Calculated properties

We ran HSE06 on r2SCAN+rVV10 geometries on an unsupported 8-cation-layer (011) slab cleaved from ferroelectric o-Hf₀.₅Zr₀.₅O₂ (Pca21) (polar axis c, Hf and Zr in alternate planes, at +1.5% biaxial strain, with 1 × (OH⁻ added on the positive face and H⁺ added on the negative face) per 39 Å² cell) (remark: this method missed its lab check; sensitive to the arrangement of H; the k-mesh can miss a band edge) and found that its ionization energy from the bulk VBM at the positive polar surface is 8.21 eV and its ionization energy from the bulk VBM at the negative polar surface is 6.58 eV.